Simulation summary

We ran HSE06 ΔSCF on r²SCAN+rVV10 geometries on a surface Zr atom (bonded to 4 O and 2 F, and to Cl of the adsorbate; 0.9 Å below the adsorbate-free surface's top heavy atom) beside reacted SiMe3Cl (split into C3H9Si (on O) and Cl (on Zr)) on fluorinated monoclinic ZrO2(001), with 7.5 bridging F per nm² (coverage 0.93 per nm²) (remark: its lab check passed, but had no case like this; other products may be lower; less sure for a transition metal in a compound) and found that its Zr 3d5/2 chemical shift referenced to the substrate's own Zr 3d5/2 line is 0.49 eV.